When PdBi (Cm, monoclinic) is calculated with r2SCAN meta-GGA, the formation energy is -0.26 eV per atom.

We ran HSE06 hybrid DFT on BaPbTi2O6 (P4mm, tetragonal) and found that its formation energy is -2.79 eV per atom.

When Sc2WN4 (Fd-3m, cubic) is calculated with r2SCAN meta-GGA, the formation energy is -1.41 eV per atom.

When CuHgSCl (Pmma, orthorhombic) is calculated with r²SCAN+D4, the formation energy is -0.50 eV per atom.

We ran r2SCAN meta-GGA on Pr(OH)3 (P63/m) and found that its formation energy is -2.06 eV per atom. Experiment gives Pr(OH)3 (P63/m) a formation enthalpy of -1419 kJ/mol (298 K).

We ran r²SCAN+rVV10 on Na5LiBi2 (P4/mmm, tetragonal) and found that its formation energy is -0.46 eV per atom.

We ran r2SCAN meta-GGA on Cu3VTe3S (R3m, rhombohedral) and found that its formation energy is -0.41 eV per atom.

We ran r²SCAN+rVV10 on InGa2Se3 (C2/m, monoclinic) and found that its formation energy is -0.65 eV per atom.

We ran r2SCAN meta-GGA on Li7Si2 (R-3m, rhombohedral) and found that its formation energy is -0.19 eV per atom.

When ScRhH3 (Cmcm, orthorhombic) is calculated with DFT (PBEsol), the formation energy is -0.65 eV per atom.

We ran r2SCAN meta-GGA on CaRhN (P42/mmc) and found that its formation energy is -0.72 eV per atom.

When ScZrP2 (R-3m, rhombohedral) is calculated with r2SCAN meta-GGA, the formation energy is -1.63 eV per atom.

When half-Heusler TaFeSb is calculated with r2SCAN meta-GGA, the formation energy is -0.19 eV per atom.

We ran r2SCAN meta-GGA on SrRe2O8 (P21/c, monoclinic) and found that its formation energy is -2.19 eV per atom.

When Fe3CuN (Pm-3m, cubic) is calculated with r2SCAN meta-GGA, the formation energy is 0.00 eV per atom.

We ran r2SCAN meta-GGA on IrAl4Si (I4/mcm, tetragonal) and found that its formation energy is -0.37 eV per atom.